DFT results

formula; symmetry; system; theory; κph ∥ c (300 K, BTE, r2SCAN) [W m⁻¹ K⁻¹]
CdSbP; No. 92; temperature: 300; r²SCAN; 3.73
behierite (TaBO4); -; temperature: 300, grain: 1000; r²SCAN; 51.97
Dy2O3; R-3c; temperature: 300; r²SCAN; 11.68
GaAl4As5; No. 36; temperature: 300; r²SCAN; 41.81
KYMg4Se4S2; P-3m1; temperature: 300; r²SCAN; 2.31
BeSiAs2; P-4m2; temperature: 300; r²SCAN; 125.36
BeZrO3; R-3c; temperature: 300; r²SCAN; 13.46
Ge2As3P; No. 8; temperature: 300; r2SCAN+rVV10; 3.67